With MACE-MPA-0 (machine-learned potential), we obtain for Mg2PbZnTe4 (R3m) (remark: without LO-TO splitting) a maximum zone-center phonon frequency (no LO-TO splitting) of 248 cm-1. With PBE+D3(BJ), we obtain for MgCd₅Se₃Te₃ (P3m1, No. 156) (remark: doubtful: the cell isn't fully relaxed) an average electron effective mass of 0.07 m_e. With PBEsol, we obtain for GdBi2O4I (P4/mmm) (at 4 GPa) a (V − V0)/V0 of -5.223 %. Calculations on BaCaTi2O6 (P4mm) (-1% uniaxial strain along [110]) with MACE-MPA-0 (machine-learned potential) yield an atomic volume of 12.9 Å³ per atom. With PET-OMat-S (machine-learned potential), we obtain for GaAlSb₂ (P4̄m2, No. 115) an atomic volume of 30.1 Å³ per atom. With PBE, we obtain for Zr₂V₃Au₃ (P6₃/mcm, No. 193) a lattice parameter a of 8.091 Å and a c of 5.225 Å. Calculations on vacancy-ordered double perovskite cesium hexachlorogermanate (Fm3̄m, No. 225) with PBE (remark: without LO-TO splitting) yield a maximum zone-center phonon frequency (no LO-TO splitting) of 282 cm-1. Calculations on CrNbO₄ (chromium niobate) (I4̄m2, No. 119) (biaxially strained by -0.5% in the (110) plane) with PBEsol (remark: doubtful: differences from other cells or methods may come from unequal k-meshes, smearings or other settings) yield a largest atomic spin magnetic moment of 2.313 μB.